According to PBEsol, a (100) film of AlLi$_{2}$O$_{4}$V (thickness: approx. 10 Å, indexing: ordered cell, substitution: Co for outermost V) has a nearest-neighbor distance averaged over all atoms of 1.855 Å, a z$_{max}$ − z$_{min}$ of the atomic positions of 8.372 Å and a nearest-neighbour separation between a substitutional atom and the host film of 1.913 Å.
According to PBEsol, the (110) surface of LaNaS$_{2}$ (I4$_{1}$/amd, tetragonal) (6.1 Å thick layer) has a nearest-neighbor distance averaged over all atoms of 2.750 Å, a geometric slab thickness excluding atomic radii of 4.019 Å and a minimum interatomic distance of 2.698 Å.
According to PBEsol, the (100) surface of InN$_{5}$Sc$_{2}$Y$_{2}$ (C2/m, monoclinic) (4.8 Å thick layer) has a nearest-neighbor distance averaged over all atoms of 2.047 Å, a geometric slab thickness excluding atomic radii of 3.307 Å and a minimum interatomic distance of 1.981 Å.
According to PBE, IrPd2NiGe2(001) surface (P-4m2) (12.9 Å slab) has a nearest-neighbor distance averaged over all atoms of 2.497 Å, a geometric slab thickness excluding atomic radii of 10.71 Å and a minimum interatomic distance of 2.447 Å.